Simulation summary

DFT-r2SCAN run on AsNiTa (space group Pnma), r2SCAN structure, axes b < a < c finished: product ρλ of resistivity and mean free path (constant mean free path, along a) = 45.0 ×10⁻¹⁶ Ω m², product ρλ of resistivity and mean free path (constant mean free path, along b) = 50.9 ×10⁻¹⁶ Ω m², product ρλ of resistivity and mean free path (constant mean free path, along c) = 51.5 ×10⁻¹⁶ Ω m², product ρλ of resistivity and mean free path (constant mean free path, from the conductivity's mean over directions) = 49.0 ×10⁻¹⁶ Ω m²
r²SCAN+SOC run on Rh5Ga2As (space group Pbam), r2SCAN structure, axes c < a < b finished: product ρλ of resistivity and mean free path (constant mean free path, along a) = 21.2 ×10⁻¹⁶ Ω m², product ρλ of resistivity and mean free path (constant mean free path, along b) = 22.9 ×10⁻¹⁶ Ω m², product ρλ of resistivity and mean free path (constant mean free path, along c) = 14.2 ×10⁻¹⁶ Ω m², product ρλ of resistivity and mean free path (constant mean free path, from the conductivity's mean over directions) = 18.6 ×10⁻¹⁶ Ω m²
LAK run on IrLaSi (space group P2_13), r2SCAN structure finished: product ρλ of resistivity and mean free path (constant mean free path) = 34.0 ×10⁻¹⁶ Ω m²
LAK run on ZrCu2Cd (space group Fm-3m), r2SCAN structure finished: product ρλ of resistivity and mean free path (constant mean free path) = 16.1 ×10⁻¹⁶ Ω m²